Simulation summary

a-Si₂N₂O terminated by NH₂ (1.7 nm⁻²), OH (3.4 nm⁻²) and NH (3.4 nm⁻²), S atom (in CH3O3S, which has no bond to the surface; bonded to 3 O and C; accepting an H bond from N) of reacted MeSO3H (split into CH3O3S (with no bond to the surface) and H (on N)), adsorbate coverage of 0.85 per nm² | r²SCAN ΔSCF on r²SCAN+rVV10 geometries (remark: its lab check passed, but had no case like this; one small patch, and a learned potential made the glass; the surface is metastable, as it has a lower form; other products may be lower) | core-level S 2p3/2 binding energy (from the vacuum level of the adsorbate-free surface, calibrated to one measured line) 172.51 eV